Computed values

α-cristobalite SiO2(101) surface with 4.9 single silanol groups per nm², C atom (in C8H17FeN2; bonded to 2 N and C) of the adsorbed product of the step O-H* + Fe(iPr-amd)2 → O-Fe(iPr-amd)* + HiPr-amd (iPr-amd = N,N'-diisopropylacetamidinato), at a coverage of 0.61/nm² by PBEsol ΔSCF on r2SCAN+rVV10 geometries (remark: not checked against measurements; the product may have lower forms; less sure, as electrons probably drifted into a level that the hole pulls down) => C 1s core-level shift with respect to C bound to 4 H atoms in gaseous CH4 1.02 eV
amorphous Al2O3 with 7.2 F per nm², C atom (bonded to 3 H and C; one of 2 alike) of intact adsorbed AlMe2(OiPr), coverage 0.90 per nm² by HSE06 ΔSCF on r2SCAN+rVV10 geometries (remark: not checked against measurements; one small patch, and a learned potential made the glass; the surface is metastable, as it has a lower form; a bond of the surface opens) => carbon 1s core-electron binding energy shift (ΔCEBE) relative to C bonded to 3 H and one C in gaseous (CH3)2AlOCH(CH3)2 0.36 eV
(2×2)-O/Ru(0001) (0.25 ML, hcp hollow), C atom (bonded to 3 H and Si; C-Si 1.86 Å; one of 4 alike) of intact adsorbed SiMe3(NHSiMe3), at a coverage of 0.99/nm² by RPBE ΔSCF on r2SCAN+rVV10 geometries (remark: not checked against measurements; the hole is probably overscreened in this small cell) => core-level C 1s binding-energy shift (relative to C bonded to 3 H and Si in gaseous SiMe3(NHSiMe3), after adding the adsorbate-free surface's work function) -0.31 eV
hydroxylated anatase TiO2 (001) facet with 4.7 singly coordinated OH groups per nm², C atom (in C7H20NSi, which has no bond to the surface; bonded to 3 H and Si; C-Si 1.85 Å; one of 2 alike) of reacted SiMe3(NEt2) (turned into C7H20NSi (with H from the slab, with no bond to the surface)), at a coverage of 0.78/nm² by r2SCAN ΔSCF on r2SCAN+rVV10 geometries (remark: not checked against measurements; the real surface's full reconstruction is left out; other products may be lower) => core-level C 1s binding-energy shift (relative to C bonded to 3 H and Si in gaseous SiMe3(NEt2)) 0.63 eV, initial-state part of the C 1s shift (relative to C bonded to 3 H and Si in gaseous SiMe3(NEt2)) 1.65 eV, final-state (screening) part of the C 1s shift (relative to C bonded to 3 H and Si in gaseous SiMe3(NEt2)) -1.02 eV
adsorbate-free β-Si3N4(0001), C atom (in C2H5Ga; bonded to 2 H, C and Ga) of reacted GaEt3 (split into C2H5Ga (on N) and 2 × C2H5 (on Si)), at a coverage of 0.67/nm² by PBEsol ΔSCF on r2SCAN+rVV10 geometries (remark: not checked against measurements; the surface is metastable, as it has a lower form; other products may be lower) => C 1s chemical shift relative to C bonded to 2 H, C and Ga in gas-phase Ga(C2H5)3 0.07 eV
Mo(110)-(2×1)-O (θ = 1/2, 3-fold hollow sites), C atom (bonded to H and 2 C; one of 4 alike) of intact adsorbed benzotriazole, at a coverage of 0.89/nm² by RPBE ΔSCF on r2SCAN+rVV10 geometries (remark: not checked against measurements) => core-level C 1s binding-energy shift (relative to C bonded to H and 2 C in gaseous benzotriazole, a mean over 4 such atoms, after adding the adsorbate-free surface's work function) -1.38 eV
clean silicon (111) surface with its 2×2 adatom–rest-atom reconstruction, C atom (bonded to O and 2 C, and to Si of the surface) of intact adsorbed acetylacetone (enol), at a coverage of 0.65/nm² by PBEsol ΔSCF on r2SCAN+rVV10 geometries (remark: not checked against measurements; the real surface's full reconstruction is left out; at best metastable, as a reacted form is lower) => C 1s core-electron binding energy shift (ΔCEBE) relative to C attached to O and 2 C in gas-phase 2,4-pentanedione, with bond lengths to heavy atoms of 1.25, 1.43 and 1.50 Å -2.14 eV
hydroxylated wurtzite ZnO(0001) with a bridging OH density of 5.6 × 10¹⁴ cm⁻², C atom (bonded to O and Mo; one of 5 alike) of intact adsorbed Mo(CO)6, at a coverage of 0.92/nm² by r2SCAN ΔSCF on r2SCAN+rVV10 geometries (remark: not checked against measurements; the slab has an unscreened polarization field; a bond of the surface opens) => C 1s binding energy shift referenced to the C bonded to O and Mo in gas-phase hexacarbonylmolybdenum -3.65 eV, initial-state part of the C 1s shift (relative to C bonded to O and Mo in gaseous hexacarbonylmolybdenum) -2.34 eV, final-state (screening) part of the C 1s shift (relative to C bonded to O and Mo in gaseous hexacarbonylmolybdenum) -1.31 eV
pristine MgO (100) facet, C atom (bonded to 3 H and N; one of 8 alike) of intact adsorbed Hf(NMe2)4, at a coverage of 0.71/nm² by HSE06 ΔSCF on r2SCAN+rVV10 geometries (remark: not checked against measurements) => carbon 1s core-electron binding-energy shift relative to C bonded to 3 H and N in gaseous Hf(NMe2)4, averaged over 8 such atoms -0.91 eV
clean W(110), C atom (bonded to H, 2 C and Ru, and to W of the surface) of intact adsorbed (benzene)(1,3-cyclohexadiene)ruthenium, at a coverage of 0.88/nm² by PBEsol ΔSCF on r2SCAN+rVV10 geometries (remark: not checked against measurements; partly dissociated, with a bond stretched by over 18%) => core-level C 1s binding-energy shift (relative to C bonded to H, 2 C and Ru in gaseous Ru(C6H6)(chd), a mean over 6 such atoms, after adding the adsorbate-free surface's work function) -0.91 eV
bare (100)-oriented germanium surface with asymmetric dimers in a primitive (2×2) pattern, C atom (in CH3In; bonded to 3 H and In) of the adsorbed product of the step InMe2* → InMe* + Me* (earlier: InMe3 dissociates at its bond to Me), at a coverage of 0.78/nm² by r2SCAN ΔSCF on r2SCAN+rVV10 geometries (remark: not checked against measurements; the product may have lower forms) => ΔBE(C 1s) vs. C bonded to 3 H and In in InMe3(g) -1.13 eV, initial-state part of the C 1s shift relative to C bonded to 3 H and In in gaseous InMe3 1.01 eV, final-state (screening) part of the C 1s shift relative to C bonded to 3 H and In in gaseous InMe3 -2.14 eV
hydroxylated m-ZrO2(001) at a bridging OH coverage of 7.5 nm⁻², C atom (in C9H17N2Zr; bonded to H, 2 C and Zr; one of 5 alike) of the adsorbed product of the step O-H* + ZrCp(NMe2)3 → O-Zr(C5H5)(NMe2)2* + HNMe2, at a coverage of 0.93/nm² by PBEsol ΔSCF on r2SCAN+rVV10 geometries (remark: not checked against measurements; the product may have lower forms) => ΔEB(C 1s) relative to C(H, 2 C, Zr) in gaseous ZrCp(NMe2)3 -0.35 eV
amorphous Ta2O5 with 4.7 OH groups/nm², C atom (in C2H3O2; bonded to 2 O and C) of reacted acetic acid (split into C2H3O2 (on Ta) and H (on O)), at a coverage of 0.79/nm² by HSE06 ΔSCF on r2SCAN+rVV10 geometries (remark: not checked against measurements; one small patch, and a learned potential made the glass; the surface is metastable, as it has a lower form; other products may be lower) => C 1s binding energy shift relative to C bonded to 2 O and C in gas-phase AcOH -1.96 eV
4H-SiC slab with SiO2-covered polar surfaces, C atom (bonded to 2 H at 1.08 to 1.09 Å and 2 Si at 1.95 to 1.98 Å; bonded to the added H; 0.7 Å into the amorphous SiO2 from the interface at the Si face (0001) of 4H-SiC) at interstitial H (charge 0; spin moment 1 μB; 1.2 Å into the amorphous SiO2 from the interface at the Si face (0001) of 4H-SiC) in a stack by r2SCAN ΔSCF on HSE06 geometries (remark: atoms' shifts narrowly missed their lab check; one small model of the interface; the mean of any spin-split line) => C 1s BE shift vs. the same atom without the defect -0.14 eV
hydroxyl-covered monoclinic HfO2(-111) with OH densities of 2.3 nm⁻² (terminal) and 2.3 nm⁻² (bridging), C atom (bonded to H and 2 C; one of 3 alike) of intact adsorbed pyridine, at a coverage of 0.76/nm² by PBEsol ΔSCF on r2SCAN+rVV10 geometries (remark: not checked against measurements) => ΔEB(C 1s) vs. C bonded to H and 2 C in pyridine gas, averaged over 3 such atoms -0.09 eV
clean Cu(111), C atom (bonded to 3 H and C) of intact adsorbed C2H5, at a coverage of 1.14/nm² by PBEsol ΔSCF on r2SCAN+rVV10 geometries (remark: not checked against measurements) => C 1s BE shift from C with 4 bonded H neighbors in CH4 vapor (WF of the adsorbate-free surface added) -1.56 eV